DFT results

r2SCAN+rVV10 predicts that AgNbCl6 in R-3, no. 148 has an atomic volume of 23.9 Å3/atom.

r2SCAN meta-GGA predicts that copper silver sulfide in Cmcm, no. 63 has a static k value of 12.7.

r2SCAN meta-GGA gives Li3Sn in R-3m, no. 166 a D_calc of 3.23 g/cc, a formation energy ΔEcp relative to the most competing phases of -4 meV per atom, an energy of cohesion of 2.43 eV/atom and a density of states at the Fermi energy of 0.15 per eV per atom.

r2SCAN+rVV10 gives CuInGeSe4 in I-4, no. 82 a D_calc of 5.52 g/cc, a formation energy ΔEcp relative to the most competing phases of -6 meV per atom and an energy of cohesion of 3.54 eV/atom.